monoclinic Nb₆C₅, crystal structure from r2SCAN, cell edges c, a, b in order of increasing length by PBEsol + Boltzmann transport with a constant mean free path (remark: not checked against measurements) => transverse ordinary magnetoresistance Δρ/ρ0 (three-axis mean, B × mean free path = 100 T·nm) 2.2 %, transverse ordinary magnetoresistance Δρ/ρ0 (three-axis mean, B × mean free path = 1000 T·nm) 67 %, orbital LMR at B × MFP = 100 T nm (mean of three axes) 0.93 %, orbital LMR at B × MFP = 1000 T nm (mean of three axes) 19 %